DFT results

r2SCAN+rVV10 with independent particles and HSE06's gap, at long wavelengths gives trigonal CsAu$_3$Te$_2$ (P$\bar{3}$m1, No. 164) a long-wave birefringence by independent particles of 0.060 and a long-wave refractive index by independent particles of 2.67.
GW (G0W0@r2SCAN) gives monoclinic SrBON (P2$_1$/c, No. 14) a computed band gap of 5.61 eV.